Computed values

Q: What does SOGGA give for a neutral Au-site vacancy (V(Au)) in AuCu₇ (Fm-3m, no. 225) (supercell of 32 atoms, under copper-rich conditions)?
A: The defect formation enthalpy ΔHf is 1.61 eV.